Computed values

Formula, Space group, Case, Functional, Remark, Result
MgO, -, "boron-for-magnesium substitution next to a sodium-for-magnesium substitution, lowest-energy configuration for each charge state", r2SCAN, the supercell may bias an open shell's anisotropy; not checked against measurements, "lowest (most negative or least positive) strain derivative of the formation energy among defect orientations, (001) biaxial tension, charge state +1, Fermi level at the valence band maximum -135 meV/%; maximum dE_f/dε over defect orientations for biaxial tensile strain in the (001) plane, q = +1, E_F at the VBM -103 meV/%; lowest slope of formation energy vs. tensile strain among defect orientations, uniaxial stress along [110], charge +1, Fermi level at the valence band maximum -88 meV/%; max ∂E_form/∂ε for [110] uniaxial stress, tension positive, maximum taken over orientations, charge state q = +1, ε_F = VBM -9 meV/%"
o-HfO₂, "Pca2₁, no. 29", "nitrogen-for-oxygen substitution next to a scandium-for-hafnium substitution, lowest-energy configuration for each charge state", DD-r2SCAN, the supercell may bias an open shell's anisotropy; not checked against measurements, "rate of change of the formation energy with equibiaxial tensile strain in (001), charge +1, Fermi level at the top of the valence band -23 meV/%; slope of defect formation energy vs. tensile strain, uniaxial stress along [100], charge +1, Fermi level at the valence band edge 30 meV/%"
alpha-Al2O3, R-3c, "Tc on Al's site, in its lowest form at each charge", r2SCAN, the supercell may bias an open shell's anisotropy; not checked against measurements, "strain derivative of the formation energy in charge state 0 under tensile biaxial strain in the (001) plane -197 meV/%; lowest slope of formation energy vs. tensile strain among defect orientations, uniaxial stress along [100], charge 0 -78 meV/%; strain derivative of the defect formation energy for uniaxial stress along [100] (tensile strain positive), charge state 0, maximum over defect orientations -60 meV/%"
Si2N2O, Cmc21, "Al on Si's site next to P on Si's site, in its lowest form at each charge", DD-r2SCAN, the supercell may bias an open shell's anisotropy; not checked against measurements, "rate of change of the formation energy with equibiaxial tensile strain in (001), charge +1, Fermi level at the top of the valence band 18 meV/%; slope of defect formation energy vs. tensile strain, uniaxial stress along [100], charge +1, Fermi level at the valence band edge 3 meV/%"